DFT results

## Cs2N2O3S3 [#6]
HSE06@PBE results
computed E_g^dir: 2.371 eV

## MgLa2TiO6 [P21/c], at 6 GPa
LAK results
computed E_g^dir: 3.884 eV

## tetragonal LaOF [#129]
GGA-PBEsol results
computed E_g^dir: 4.620 eV

## Sn3GeO8 [P2]
revPBE results
computed E_g^dir: 1.388 eV